First-principles data

tetragonal Co₄ZnAl₅ (P4/mmm) / PBEsol / B0: 153 GPa